Simulation summary

Q: What does HSE06 give for rhombohedral cadmium zinc selenide (CdZn$_6$Se$_7$) (space group R3m)?
A: The calculated E$_{gap}$ is 1.9 eV.

Task: estimate the PBEsol result for tetragonal CoPt$_4$Ni$_3$ intermetallic (space group I4/mmm) (at a pressure of 3 GPa).
Answer: lattice parameter a 3.771 Å, length of lattice vector c 14.31 Å, D$_{calc}$ 16.57 g cm⁻³, average nearest-neighbor distance ⟨d$_{NN}$⟩ 2.594 Å, shortest Pt nearest-neighbour distance 2.593 Å and first-shell Pt bond distance (max.) 2.667 Å